Calculated properties

[r²SCAN] Ir3Zn8 [C2/m], neutral Zn vacancy, Zn-rich: E_form = 0.74 eV
[r²SCAN] Cd1 Hf1 O3 [#62]: formation enthalpy = -2.79 eV atom⁻¹